We ran DFT-r2SCAN on the (010) surface of CaLu2Rh2GeSi2 in Cmc21 and found that its work function is 3.00 eV. When the (010) surface of PtZn3 in Pmmn is calculated with DFT-r2SCAN, the work function is 4.75 eV.